Calculated properties

| Crystal | Symmetry | Method | Elongation ratio of the Wulff shape | Flatness of the minimum-surface-energy crystal shape | Wulff-averaged surface energy [J m⁻²] | Formation energy ΔE$_{f}$ for a 5 nm crystallite [eV atom⁻¹] | Equilibrium morphology sphericity |
|---|---|---|---|---|---|---|---|
| rhombohedral Mn$_{3}$FeS$_{6}$ | R$\bar{3}$, #148 | r2SCAN+rVV10 | 1 | 1.24 | 0.59 | -0.728 | 0.90 |